We ran r2SCAN on r2SCAN+rVV10 geometries on intact adsorbed acetone on clean (0001) surface of ruthenium (at a coverage of 0.99/nm²) and found that its work function with the adsorbate is 4.30 eV.

When intact adsorbed NO on clean (110) surface of tungsten (at a coverage of 0.88/nm²) is calculated with r2SCAN on r2SCAN+rVV10 geometries (remark: at best metastable, as a reacted form is lower), the work function with the adsorbate is 5.06 eV.

We ran r2SCAN on r2SCAN+rVV10 geometries on intact adsorbed Sn(NMe2)4 on bare Ir(111) (coverage 0.98 per nm²) (remark: partly dissociated, with a bond stretched by over 18%; at best metastable, as a reacted form is lower) and found that its work function with the adsorbate is 4.24 eV.

When reacted HCOOH (split into CHO2 (on Ti) and H (on N)) on bare TiN(100) surface (at a coverage of 0.86/nm²) is calculated with r2SCAN on r2SCAN+rVV10 geometries (remark: other products may be lower), the work function with the adsorbate is 2.87 eV.

When intact adsorbed EtCOOH on clean CoSi2(111) with the surface stacking sequence Si/Co/Si (at a coverage of 0.91/nm²) is calculated with r2SCAN on r2SCAN+rVV10 geometries (remark: at best metastable, as a reacted form is lower), the work function with the adsorbate is 4.00 eV.

We ran r2SCAN on r2SCAN+rVV10 geometries on intact adsorbed benzene on clean (111) surface of rhodium (at a coverage of 1.01/nm²) and found that its work function with the adsorbate is 4.13 eV.

We ran r2SCAN on r2SCAN+rVV10 geometries on intact adsorbed SiMe3(NHSiMe3) on bare Mo(110) (coverage 0.89 per nm²) and found that its work function with the adsorbate is 3.27 eV.

When reacted AlMe2(OiPr) (split into C4H10AlO (on Al and Ru) and CH3 (on Ru)) on bare RuAl(110) (coverage 1.00 per nm²) is calculated with r2SCAN on r2SCAN+rVV10 geometries (remark: other products may be lower), the work function with the adsorbate is 3.88 eV.

We ran r2SCAN on r2SCAN+rVV10 geometries on adsorbed atomic F on clean (111) surface of copper (at a coverage of 1.14/nm²) and found that its work function with the adsorbate is 5.05 eV.

We ran r2SCAN on r2SCAN+rVV10 geometries on reacted XeF2 (split into Xe (on Ta) and 2 × F (on Ta)) on bare cubic TaN(100), distorted (coverage 0.65 per nm²) (remark: the thin slab distorts; the surface is metastable, as it has a lower form; other products may be lower) and found that its work function with the adsorbate is 3.57 eV.

We ran r2SCAN on r2SCAN+rVV10 geometries on the adsorbed product of the step RuCp2 → Ru(C5H5)* + C5H5* on clean (111) surface of platinum (at a coverage of 0.94/nm²) (remark: the program warned about the relaxation's electronic state; the product may have lower forms) and found that its work function with the adsorbate is 4.02 eV.

When reacted BF3 (split into BF2 (on Si) and F (on Si)) on pristine (010) facet of Pnma NiSi (smallest lattice constant b) (at a coverage of 0.89/nm²) is calculated with r2SCAN on r2SCAN+rVV10 geometries (remark: the thin slab distorts; the surface is metastable, as it has a lower form; other products may be lower), the work function with the adsorbate is 5.16 eV.

When intact adsorbed NH2 on bare, unpassivated (001) surface of the C54 polymorph of TiSi2 (at a coverage of 0.64/nm²) is calculated with r2SCAN on r2SCAN+rVV10 geometries (remark: the thin slab distorts; the surface is metastable, as it has a lower form), the work function with the adsorbate is 3.53 eV.

When reacted F2 (split into 2 × F (on Al)) on bare NiAl(110) surface (at a coverage of 1.08/nm²) is calculated with r2SCAN on r2SCAN+rVV10 geometries (remark: other products may be lower), the work function with the adsorbate is 4.92 eV.

When the adsorbed product of the step SiMe3* → SiMe2* + Me* (earlier: SiMe3(NMe2) dissociates at its bond to NMe2) on clean (111) surface of aluminum (at a coverage of 0.91/nm²) is calculated with r2SCAN on r2SCAN+rVV10 geometries (remark: the product may have lower forms), the work function with the adsorbate is 3.69 eV.